First-principles data

iridium monosilicide (space group Pnma), Ir–Si vacancy pair | RPBE (remark: the same calculation in r2SCAN missed its lab check on diffusion in compounds; the perfect crystal would probably distort at 0 K; the crystal distorts easily, so it may depend on the cell; may not be converged with the cell's size) | effective energy of formation of the defect at 300 °C, stoichiometric crystal 2.92 eV
Al_Hf substitutional defect in the TiN(001)/m-HfO2(010)/TiN(001) heterostructure with 3.7 O/nm² in excess, in monoclinic HfO2, 5.9 Å from the outermost electrode layer at interface 1, site with 7 O nearest neighbours, areal density 9.4×10¹³ cm⁻² | HSE06 hybrid DFT (remark: one site in one model) | stable charge state for E_F at the electrode Fermi level -1 e | defect-induced gain in Bader electrons of the electrode -0.44 | length of the shortest bond formed by the Al atom, with O 1.9 Å | aluminum Bader charge 2.59 e
beta-silicon nitride, H-P pair (H_i–P_Si), N↑ − N↓ equivalent to 0 μB at q = +2 and 1 μB at q = +1, higher-lying local minimum at q = +1 | DD-r2SCAN (remark: one charge is never the lowest (negative U); the pair isn't bound at some charges; such values missed their lab check) | E(q = +2, R_eq of q = +1) − E(q = +2, R_eq of q = +2) 2.05 eV | electron–phonon coupling strength (Huang–Rhys factor) in charge state +2, from the geometry of charge state +1 32 | ħΩ (charge +2, +2/+1 configuration coordinate) 60 meV | E(q = +1, R_eq of q = +2) − E(q = +1, R_eq of q = +1) 1.16 eV | electron–phonon coupling strength (Huang–Rhys factor) in charge state +1, from the geometry of charge state +2 19 | ħΩ (charge +1, +2/+1 configuration coordinate) 54 meV
HfO2 on In-terminated InP(001), O atom (bonded to 3 Hf at 2.10 to 2.12 Å; 5.2 Å into the amorphous HfO2 from the interface) in a stack | r2SCAN ΔSCF on HSE06 geometries (remark: atoms' shifts narrowly missed their lab check; one small model of the interface) | O 1s binding energy shift relative to the average inside the amorphous HfO2 0.46 eV
wz-AlN:Li,P with 16.7% Li and 16.7% P as percentages of all cation sites, no applied stress, one SQS realization with cell contents Al32Li8P8N48 | r2SCAN+rVV10 (remark: this method missed its lab check) | ε_∞,⊥ 4.50 | optical dielectric constant along the c-axis 4.69
gas-phase reaction cyclo[CH(SiH3)CHCHCHCH] → Cp + SiH3 | ωB97M-V//PBE0-D3(BJ) | enthalpy change for the reaction at 298 K 300.6 kJ mol⁻¹
amorphous InGaZnO4 surface with an OH density of 6.9 nm⁻², reaction O-SiH3* + H2O → O-SiH2(OH)* + H2 (co-reactant's ligand exchange; following O-H* + SiH3(NiPr2) → O-SiH3* + HNiPr2; the grafted Si is bonded to one O of the surface), surface supercell of 1.16 nm² | RPBE//r2SCAN+rVV10 (remark: r2SCAN+rVV10 missed its lab check on barriers; a higher saddle may lie on the way; one patch of a glass that a learned potential made; the barrier may be largely the molecule's release from another site) | activation energy from the adsorbed state 1.19 eV | TS energy vs. separated reactants 0.99 eV | energy barrier of the reverse surface reaction, from adsorbed products 1.20 eV
gas-phase Rh(CH2CHCH2)(CO)2···Al(CH3)3 adduct formed prior to ligand exchange to Rh(CH3)(CO)2 and Al(CH2CHCH2)(CH3)2, calculated as a singlet | PBE0-D3(BJ)//ωB97X-D3(BJ) (remark: not checked against measurements) | ΔH_298 with respect to the isolated reactants -55.3 kJ mol⁻¹
loss of one I from SiIOC(CH3)(CHC(CH3)(O))* to form SiOC(CH3)(CHC(CH3)(O))* and I* on Si-terminated CoSi2(111) | rev-vdW-DF2 (remark: this method missed its lab check) | E_TS − E_IS, with the adsorbed reactant as initial state 0.60 eV
clean Si(001)-(2×1) with the top three layers replaced by Ge, reaction SiHCl3(g) → SiHCl2* + Cl* (dissociative adsorption; the two halves go to the two atoms of one dimer) at whichever two nearby dimer atoms give the lowest path (bare Ge and bare Ge), surface supercell of 2.36 nm² | RPBE//r2SCAN+rVV10 (remark: not checked against measurements) | adsorption energy before reaction, E(adsorbed) − E(separated) 0.19 eV | E(product) − E(separated reactants) -0.57 eV
baddeleyite (zirconia), Au interstitial defect, under the most favourable growth conditions for the dopant, Δμ_Au = 0 eV relative to the elemental phase | r2SCAN with HSE06 band edges (remark: a lower state may be missing; an unsure finite-size correction; not checked against measurements) | E_f(q = +3, E_F = E_VBM) -1.81 eV
reaction AlH* → Al* + H* on Al-terminated θ-CuAl2(001) | harmonic transition-state theory on RPBE//rev-vdW-DF2 | log₁₀ of the forward rate constant k_f (s⁻¹) at 200 °C 9.4 | log₁₀ of the forward rate constant k_f (s⁻¹) at 300 °C 10.1 | log₁₀ of the forward rate constant k_f (s⁻¹) at 400 °C 10.6 | log10 of the site-normalized backward rate constant in s⁻¹ at unit coverages, 300 °C 9.5
LuPd2Si (space group Pnma), r2SCAN structure, axes c < b < a | r2SCAN + Boltzmann transport with a constant mean free path (remark: this method missed its lab check; the bands' parts of the mean Hall coefficient nearly cancel, so unequal scattering could change even its sign; so anisotropic that a polycrystal's value can lie far from the mean) | apparent carrier density 1/(e·abs(⟨R_H⟩)) at 295 K 1.35 ×10²² cm⁻³ | Hall-effect mobility at 295 K per nm of carrier mean free path 1.61 cm2/V·s
neutral Si–Sn bond hydrolysis in SiF3–SnH3 (SiGeSn cluster model) in water, associative pathway in pure water, 3 extra explicit H2O | ωB97M-V/C-PCM//B3LYP-D4 (remark: this method missed its lab check) | ΔG of the reactant complex vs. separated reactants (25 °C) 23.6 kJ mol⁻¹ | Gibbs free energy of the first transition state (Si-O bond formation) relative to the separated reactants at 25 °C 33.2 kJ mol⁻¹ | Gibbs free energy at 25 °C of adduct intermediate Int1 referenced to the infinitely separated reactants 23.9 kJ mol⁻¹ | ΔG(IM2) relative to isolated reactants (adduct, T = 25 °C) 26.3 kJ mol⁻¹ | TS3 free energy vs. free reactants (Si-Sn bond rupture, 25 °C) 66.6 kJ mol⁻¹ | Gibbs free energy of intermediate 3 (bond cleaved, new group on the central atom) relative to the separated reactants at 25 °C 41.7 kJ mol⁻¹
hcp Ru(0001) / about 10 Å of melt-quenched Ta3SiN2 / hcp Ru(0001) junction, lowest total energy among 3 small samples, stack order bottom → top, close-packed rows aligned parallel | r2SCAN + Landauer transport (remark: this method missed its lab check on sharp joins of pure metals; a learned potential made the glass) | areal resistance 3.42 fΩ m² | mean electron reflection probability 85.3 % | specific Landauer conductance (per unit area) 0.2492 ×10¹⁵ S/m²
t-HfO2 (101) slab in vacuum (P42/nmc, 6 cation layers), indexed on a 3.6 × 3.6 × 5.2 Å cell, bare, doped with 1 La for Hf and 1 F for O per 45 Å² cell, dopants in the second cation layer | PBEsol on r2SCAN+rVV10 geometries (remark: not checked against measurements; the doped film is only metastable) | solution energy (taking up hexagonal La2O3 and HF and giving off monoclinic HfO2 and H2O) -1.147 eV per La | ΔE_vac(doped) − ΔE_vac(undoped) with ΔE_vac taken as dopant-side face minus far face 0.36 eV
aluminum (space group Fm-3m), pair of substitutional ruthenium (replacing aluminum) and interstitial oxygen atoms, separated by 3.37 Å, 2 host atoms adjacent to both, 4 Al around O, 108-site supercell | r2SCAN meta-GGA | closest O-Al contact 1.85 Å
adlayer of (CH3)3CN on the Si termination of NbSi2(10-12), A = 2.05 nm² | optB88-vdW//rev-vdW-DF2 (remark: not checked against measurements; the surface itself rearranges; may be far too high, as forms that rebuild the surface were set aside) | adlayer energy of formation normalized per adsorbate, 4.4 adsorbates per nm², reference gases CH4, NH3 and H2 2.45 eV | adlayer energy of formation normalized per adsorbate, 4.9 adsorbates per nm², reference gases CH4, NH3 and H2 2.94 eV
Y-doped layered hexagonal Al0.75Sc0.25N (16.7% of cation sites, layers held flat), on a wurtzite-phase (0001) template at +2% epitaxial strain, single quasirandom Al28Sc12Y8N48 supercell | r2SCAN meta-GGA (remark: the same calculation in HSE06 missed its lab check) | theoretical band gap E_g (counting any defect levels) 1.70 eV
CH2OH* dissociation into CH2* and OH* on the Co/Si-terminated CoSi(100) surface | optB88-vdW//rev-vdW-DF2 (remark: the same calculation in rev-vdW-DF2 missed its lab check) | E_TS − E_IS, with the adsorbed reactant as initial state 0.15 eV
clean AlAs (110), reaction In(CH3)3(g) → In(CH3)2* + CH3* (dissociative adsorption; In(CH3)2 goes to the As atom and CH3 to the Al atom) at two bonded surface atoms (bare Al and bare As), surface supercell of 1.36 nm² | rev-vdW-DF2//r2SCAN+rVV10 (remark: not checked against measurements) | E(product) − E(separated reactants) -1.83 eV
SiO2 on Si0.5Ge0.5(001) biaxially strained to the Si lattice constant, O atom (bonded to 1 H at 1.05 Å and 2 Si at 1.72 to 1.73 Å; bonded to the added H; 4.2 Å into the amorphous SiO2 from the interface) at interstitial H (charge +1; 4.8 Å into the amorphous SiO2 from the interface) in a stack | HSE06 hybrid DFT (remark: one small model of the interface; the alloy is an ordered stand-in) | ground-state IAO charge of O -0.79 e
amorphous In-Ga-Zn oxide (In:Ga:Zn = 2:1:2), In atom (neighbours O at 2.14, 2.21, 2.24, 2.26 and 2.26 Å; nearest metal Zn at 2.95 Å; 4.81 Å from the defect) at an O vacancy holding one H (charge 0; as H on metal; the missing O was bonded to 3 In and 1 Ga; nearest metals Ga at 1.8 Å, In at 2.4 Å, In at 2.5 Å, In at 2.6 Å and Ga at 3.4 Å) | LAK on r2SCAN geometries (remark: not checked against measurements; a learned potential made the glass; it may ionize in a larger cell; the isotropic part lacks core polarization; this form is never the stable one in HSE06) | isotropic ¹¹⁵In HFCC 35.2 MHz | principal ¹¹⁵In hyperfine coupling constant of least magnitude 34.4 MHz | A_mid(¹¹⁵In) (hyperfine principal value of intermediate magnitude) 34.6 MHz | principal hyperfine parameter A_ii of ¹¹⁵In (largest in magnitude) 36.6 MHz
near-interfacial H_i defect in an a-HfO2/a-In3GaZn2O8 stack, 3.0 Å inside a-In3GaZn2O8 from interface 1, coordinated by 1 O (q = +1) or by 1 Ga and 1 In (q = -1) | HSE06 hybrid DFT (remark: one site in one model; one charge is only metastable; this method missed its lab check) | trap energy E_T − E_V for the +1/-1 transition, with respect to the a-HfO2 valence band 3.62 eV | E_CBM(a-HfO2) − ε(+1/-1) 1.93 eV